Computed values

Calculations on tetragonal PdSe (space group P4₂/m, #84) (+1.5% biaxial strain parallel to (001)) with GGA-PBE (remark: doubtful) yield a density of states within about 0.4 eV of the Fermi level of 0.260 states/eV per atom.